First-principles data

Q: What does r²SCAN+rVV10 give for Zn3GaS4Br [I-4, No. 82]?
A: The mean atomic volume is 21 Å3/atom.